Computed values

formula & space group & case & method & remark & highest zone-center phonon [cm⁻¹] \\
\hline
cubic yttrium oxyfluoride & #216 & - & optB88-vdW & without LO-TO splitting & 422 \\
Ba$_5$P$_4$ & #64 & (001) plane strained biaxially by +1.5% & GGA-PBEsol & without LO-TO splitting & 368 \\
HfIr$_2$Zn & #123 & - & PET-MAD-S 1.6 (machine-learned potential) & without LO-TO splitting & 201 \\
VFe4AlSn2 & R-3m & - & PET-OMat-S (machine-learned potential) & without LO-TO splitting & 288 \\